At the PET-OMat-S (machine-learned potential) level, YPd5Al2 in I4/mmm, no. 139 (P = 10 GPa) shows a volume per atom of 15.0 A^3/atom.